First-principles data

Q: What does Boltzmann equation in PBEsol give for tetragonal ordered HgTe₀.₂₅Se₀.₅S₀.₂₅ (space group I4̄2m, #121) (temperature: 300)?
A: The phonon ⟨Γ/ω⟩ at 300 K (PBEsol, BTE) is 5.88 % and the fraction of lattice thermal conductivity due to wave-like tunneling at 300 K from the Boltzmann transport equation with PBEsol is 11.33 %.